Calculated properties

SrAl2 (Imma), r2SCAN structure, axes a < c < b / DFT-HSE06 / areal ballistic conductance for transport normal to the (001) plane 0.0964 ×10¹⁵ S/m² / areal ballistic conductance for transport normal to the (100) plane 0.161 ×10¹⁵ S/m² / areal ballistic conductance for transport normal to the (010) plane 0.0905 ×10¹⁵ S/m² / areal ballistic conductance for transport normal to the (110) plane 0.149 ×10¹⁵ S/m² / areal ballistic conductance for transport normal to the (101) plane 0.150 ×10¹⁵ S/m² / areal ballistic conductance for transport normal to the (011) plane 0.0986 ×10¹⁵ S/m²